Computed values

| compound | system | method | remark | result |
|---|---|---|---|---|
| La replacing Hf in the Mo(110)/m-HfO2(010)/Mo(110) MIM stack | site in the monoclinic-phase HfO2 film with 7 O bonds, 10.4 Å from the electrode's outermost plane at interface 1, 9.4×10¹³ cm⁻² | DFT (r2SCAN) | one site in one model; not checked against measurements | formation energy E_form at the metal electrode's Fermi level (chemical potentials from dhcp La and hcp Hf) 1.00 eV |
| OH-terminated amorphous SiO2 (4.1 OH nm⁻²) | surface O atom (bonded to Si, and to W of the adsorbate; 0.5 Å below the adsorbate-free surface's top heavy atom) beside reacted WF6 (split into F5W (on O) and F (on Si)), surface coverage 0.69 nm⁻² | PBEsol ΔSCF on r²SCAN+rVV10 geometries | its lab check passed, but had no case like this; one small patch, and a learned potential made the glass; the surface is metastable, as it has a lower form; other products may be lower | O 1s core-electron binding energy (CEBE) from the adsorbate-free substrate's vacuum level on a scale anchored to one measured line 538.66 eV; ΔEB(O 1s) relative to the substrate line 0.50 eV |
| wurtzite AlN co-doped with Mg (8.33% of cation sites) and Ti (8.33% of cation sites) | unstressed, one Al40Mg4Ti4N48 SQS, uniform polarity inversion across the flat-layer hexagonal state | DFT (r2SCAN) | the same calculation in r2SCAN+rVV10 missed its lab check; real films switch at far lower fields | forward intrinsic coercive field (maximum-slope estimate from the switching path) 22.8 MV/cm; Ec (intrinsic, max. path slope, backward) 21.6 MV/cm |
| a-InGaZnO4 | reaction Zn-O + H2O → Zn-OH + H-O of one molecule with one Zn-O bond, at one 2.06 Å bond picked as typical, with the attacked Zn bonded to 5 O, and the leaving O to 1 Ga, 1 Zn and 2 In at angles of 95°, 104° and 125° to the bond | PBE0-D3(BJ) on r²SCAN+rVV10 geometries | a learned potential made the glass | computed E_LUMO − E_HOMO at Γ for the starting cell without the molecule 3.24 eV |